Q: What does HSE06 on r²SCAN geometries give for a Ga atom (neighbours O at 1.81, 1.83 and 1.84 Å; nearest metal Ga at 2.77 Å; 1.84 Å from the defect) with the most spin in its sphere at an O vacancy (charge +1; the missing O was bonded to 1 In and 2 Ga; nearest metals Ga at 1.8 Å, Ga at 1.8 Å, In at 2.5 Å, Ga at 3.0 Å and Zn at 3.2 Å) in amorphous oxide with a metal composition of In:Ga:Zn = 1:3:2 (remark: a learned potential made the glass; this form is never the stable one in HSE06)?
A: The s contribution to the local spin moment in the PAW sphere is 0.053 electrons, the l = 1 projected spin population in the atom's PAW augmentation sphere is 0.095 electrons and the local d spin magnetization in the PAW sphere is 0.018 electrons.